DFT results

hydroxylated (-111) face of monoclinic-phase HfO2 bearing 2.3 terminal and 2.3 bridging OH groups per square nanometer, surface O atom (bonded to Hf, and to Ti of the adsorbate; level with the adsorbate-free surface's top heavy atom) beside the adsorbed product of the step O-H* + O-Ti(OiPr)3* → (O)2Ti(OiPr)2* + iPrOH (earlier: Ti(OiPr)4 binds at O-H and loses OiPr as iPrOH), coverage 0.76 per nm² / PBEsol ΔSCF on r²SCAN+rVV10 geometries (remark: its lab check passed, but had no case like this; the product may have lower forms) / core-level O 1s binding energy (from the vacuum level of the adsorbate-free surface, calibrated to one measured line) 534.89 eV / core-level O 1s binding-energy shift (relative to the substrate's own line) -0.46 eV
silanol-terminated SiO2 (α-cristobalite, (101) face) with 4.9 single ≡Si–OH sites per nm², O atom (in C2H6GaO3; bonded to 2 O) of the adsorbed product of the step O-GaMe2* + O3 → O-GaMe(OOOMe)* (earlier: GaMe3 binds at O-H and loses Me as CH4), coverage 0.61 per nm² / PBEsol ΔSCF on r²SCAN+rVV10 geometries (remark: its lab check passed, but had no case like this; the product may have lower forms; less sure, as electrons probably drifted into a level that the hole pulls down) / core-level O 1s binding energy (from the vacuum level of the adsorbate-free surface, calibrated to one measured line) 540.14 eV / core-level O 1s binding-energy shift (relative to the substrate's own line) 2.20 eV